DFT results

BSe2Ta2, 2D form; HSE06; work function 5.29 eV
ruthenium cobalt gallium germanide RuCoGaGe (F-43m, no. 216), (110)-oriented surface, 8.3 Å thick; r2SCAN; work function 4.86 eV
Cu2Se4Si (I-42m, no. 121), (101)-oriented surface, 9.5 Å thick; PBEsol; work function 5.42 eV
tellurium (P3121, no. 152), (0001)-oriented surface, 7.9 Å thick; HSE06 (remark: doubtful); work function 4.85 eV [experimental value: Te (hexagonal, P3121): work function = 4.95 eV]
nickel copper silicide NiCu2Si (I-4m2, no. 119), (100)-oriented surface, 7.2 Å thick; r2SCAN+rVV10; work function 4.85 eV
GeRuSi (P4/nmm, no. 129), (001)-oriented surface, 5.4 Å thick; r2SCAN+SOC; work function 4.95 eV
hafnium zirconium oxide HfZrO (P3m1, no. 156), (11-20)-oriented surface, 4.8 Å thick; WC; work function 2.62 eV
yttrium platinum phosphide Y2Pt6P (R-3m, no. 166), (0001)-oriented surface, 17.0 Å thick; HSE06; work function 4.72 eV
cobalt chromium phosphide CoCrP2 (P21/m, no. 11), (001)-oriented surface, 5.8 Å thick; r2SCAN; work function 5.35 eV
Ti-Ni-Al-Bi compound Ti2Ni2AlBi (I-42d, no. 122), (110)-oriented surface, 10.3 Å thick; PBEsol; work function 4.08 eV
As2Mn3O2Sr2 (I4/mmm, no. 139), (100)-oriented surface, 5.8 Å thick; r2SCAN (remark: doubtful); work function 3.23 eV
Mg-Y-Pt-Al compound MgYPt4Al2 (R-3m, no. 166), (11-20)-oriented surface, 6.4 Å thick; PBEsol; work function 4.29 eV